triclinic C18H18ClNO (No. 2) was studied in HSE06 hybrid DFT, where its calculated least direct gap equals 3.86 eV and its calculated band gap with spin-orbit coupling equals 3.84 eV.

triclinic BaAg2VSeS3 (No. 1) was studied in r2SCAN meta-GGA, where its resistivity times mean free path along worst axis equals 501 ×10⁻¹⁶ Ω m² and its spin polarisation of current equals 19 %.

Within r2SCAN meta-GGA, tetragonal Ca2GaGe2 (No. 127) is found to have a mean Bader charge (Ca) of 1.33 e, a mean Bader charge (Ga) of -0.41 e and a mean Bader charge (Ge) of -1.13 e.

scheelite-type neodymium arsenate was studied in r2SCAN meta-GGA, where its mean electron effective mass equals 0.74 m_e.